{"compound": "rhombohedral O6OsRhSr2", "space_group": "R-3, No. 148", "method": "PBEsol", "average DOS within approximately ±0.4 eV of the Fermi level [states/eV per atom]": 0.388, "spin polarisation near the Fermi level [%]": 21.18, "maximum local spin moment [Bohr magnetons]": 1.559}